Simulation summary

When TlTaOI4 (C2) is calculated with r2SCAN+rVV10, the ρ is 6.75 g/cm³, the ΔE vs. competing phases is 0 meV/atom and the cohesive energy of the solid is 3.88 eV atom⁻¹.
When NaGe<sub>2</sub>N<sub>3</sub> (Cmc2<sub>1</sub>, no. 36) is calculated with r2SCAN meta-GGA, the ρ is 4.78 g/cm³, the ΔE vs. competing phases is -124 meV/atom and the cohesive energy of the solid is 4.21 eV atom⁻¹.
We ran r2SCAN+rVV10 on GeTe<sub>3</sub>I<sub>2</sub> (P-3m1, no. 164) and found that its ρ is 5.59 g/cm³, its ΔE vs. competing phases is 49 meV/atom and its cohesive energy of the solid is 2.52 eV atom⁻¹.
When matlockite-type bismuth(III) oxyiodide is calculated with r2SCAN+D4, the ρ is 7.83 g/cm³ and the ΔE vs. competing phases is -35 meV/atom. When it is measured, the density is 7.92 g/cm³.
When zirconium monoarsenide (Fm-3m, no. 225) is calculated with r2SCAN meta-GGA, the ρ is 6.79 g/cm³, the ΔE vs. competing phases is 67 meV/atom and the total DOS at the Fermi energy is 0.51 per eV per atom.
When Co3DyB2 (P6/mmm, hexagonal) is calculated with r2SCAN meta-GGA, the ρ is 9.38 g/cm³, the ΔE vs. competing phases is 20 meV/atom and the total DOS at the Fermi energy is 0.32 per eV per atom.
When BeHCl (I212121) is calculated with r2SCAN meta-GGA, the ρ is 1.66 g/cm³ and the cohesive energy of the solid is 3.31 eV atom⁻¹.
We ran r2SCAN meta-GGA on lithium aluminum disulfide (P2/m, no. 10) and found that its ρ is 2.14 g/cm³.
We ran r2SCAN meta-GGA on scandium(III) fluoride (Pnma, no. 62) and found that its ρ is 3.98 g/cm³ and its cohesive energy of the solid is 5.89 eV atom⁻¹. As measured, it has a density of 4 g/cm³ (ScF3(II), orthorhombic, X-ray density, metastable phase made at 100 kbar). As measured, ScF3 (Pm-3m) has a cohesive energy of 5.86 eV per atom (heats of formation).
We ran r2SCAN meta-GGA on Zr<sub>2</sub>Ge<sub>2</sub>SbTe (P4/nmm, no. 129) and found that its ρ is 7.16 g/cm³, its ΔE vs. competing phases is -3 meV/atom, its cohesive energy of the solid is 4.77 eV atom⁻¹ and its total DOS at the Fermi energy is 0.22 per eV per atom.
We ran r2SCAN meta-GGA on Ca2BeSi3 (P3m1) and found that its ρ is 2.41 g/cm³, its ΔE vs. competing phases is 74 meV/atom, its cohesive energy of the solid is 4.06 eV atom⁻¹ and its total DOS at the Fermi energy is 0.23 per eV per atom.
When ThYS<sub>2</sub> (R-3m, no. 166) is calculated with DFT (PBEsol), the ρ is 7.46 g/cm³ and the total DOS at the Fermi energy is 0.54 per eV per atom.
We ran r2SCAN meta-GGA on GaAl3O6 (R3) and found that its ρ is 4.67 g/cm³, its ΔE vs. competing phases is 10 meV/atom and its cohesive energy of the solid is 6.06 eV atom⁻¹.
We ran r2SCAN+rVV10 on Be<sub>2</sub>LiKF<sub>6</sub> (C2/c, no. 15) and found that its ρ is 2.73 g/cm³, its ΔE vs. competing phases is 7 meV/atom and its cohesive energy of the solid is 4.97 eV atom⁻¹.
When Be<sub>3</sub>Pt<sub>4</sub> (P4/mmm, no. 123) is calculated with r2SCAN meta-GGA, the ρ is 15.61 g/cm³, the ΔE vs. competing phases is 4 meV/atom, the cohesive energy of the solid is 5.60 eV atom⁻¹ and the total DOS at the Fermi energy is 0.25 per eV per atom.
We ran r2SCAN meta-GGA on In<sub>3</sub>Y<sub>4</sub>Lu (Cmcm, no. 63) and found that its ρ is 6.27 g/cm³, its cohesive energy of the solid is 4.01 eV atom⁻¹ and its total DOS at the Fermi energy is 1.167 per eV per atom.
We ran r2SCAN+rVV10 on GaInS<sub>2</sub> (Cm, no. 8) and found that its ρ is 4.31 g/cm³, its ΔE vs. competing phases is 62 meV/atom and its cohesive energy of the solid is 3.64 eV atom⁻¹.
When plumbous bromide (C2/m, no. 12) is calculated with r2SCAN+rVV10, the ρ is 6.30 g/cm³ and the cohesive energy of the solid is 3.06 eV atom⁻¹. Experiment gives PbBr2 (Pnma) a density of 6.66 g/cm³ (given as specific gravity) and a cohesive energy of 2.4 eV per atom.
We ran r2SCAN+rVV10 on Zr<sub>2</sub>Sr<sub>3</sub>O<sub>7</sub> (I4/mmm, no. 139) and found that its ρ is 5.20 g/cm³, its ΔE vs. competing phases is 41 meV/atom and its cohesive energy of the solid is 6.66 eV atom⁻¹.
When ThPaB4C2 (Pmm2) is calculated with DFT (PBEsol), the ρ is 9.55 g/cm³ and the total DOS at the Fermi energy is 0.36 per eV per atom.
When SnBrCl (Pnma, no. 62) is calculated with r2SCAN+rVV10, the ρ is 4.72 g/cm³, the ΔE vs. competing phases is 8 meV/atom and the cohesive energy of the solid is 3.12 eV atom⁻¹.
When AuRbTe (Pmma, no. 51) is calculated with r2SCAN+rVV10, the ρ is 6.41 g/cm³ and the cohesive energy of the solid is 3.12 eV atom⁻¹.
We ran r2SCAN meta-GGA on NaHfZr2N4 (Cmmm) and found that its ρ is 7.59 g/cm³, its ΔE vs. competing phases is 22 meV/atom, its cohesive energy of the solid is 6.44 eV atom⁻¹ and its total DOS at the Fermi energy is 0.14 per eV per atom.
We ran r2SCAN+rVV10 on VNa<sub>3</sub>O<sub>2</sub>F<sub>4</sub> (P1, no. 1) and found that its ρ is 3.08 g/cm³, its ΔE vs. competing phases is 2 meV/atom and its cohesive energy of the solid is 4.66 eV atom⁻¹.